crystal; functional; remark; core-level Si 2p3/2 binding energy (interior line, about 4 Å deep, from the vacuum level, calibrated to one measured line) [eV]; core-level O 1s binding energy (interior line, about 4 Å deep, from the vacuum level, calibrated to one measured line) [eV]
α-cristobalite SiO2(101) with 4.9 F per nm²; PBEsol ΔSCF on r2SCAN+rVV10 geometries; its lab check passed, but had no case like this; 109.51; 538.93